Simulation summary

intermetallic MgCoAgIn (P$\bar{4}$2m, #111)
functional: r2SCAN
enthalpy of formation: -0.02 eV/atom